Calculated properties

Formula	Space group	Theory	Result
α-titanium silicon carbide	-	r²SCAN+rVV10	work of adhesion to Ru(0001) (r2SCAN+rVV10) 5.53 J m⁻²; adhesion-to-cohesion ratio for contact with ruthenium (0001) at the r²SCAN-rVV10 level 0.858
Zr3C2Sb	P63/mmc	r²SCAN+rVV10	work of adhesion to Ru(0001) (r2SCAN+rVV10) 4.91 J m⁻²